Calculated properties

InGaZnO4 (amorphous, low density, 4.75 g/cm³), O atom (bonded to 2 In and 1 Zn at 1.89 to 2.23 Å), undefected host, quenched structure no. 6 by r2SCAN with semicore states (remark: such values missed their lab check; a learned potential made the glass) -> ¹⁷O NMR quadrupolar coupling parameter C_Q 5.15 MHz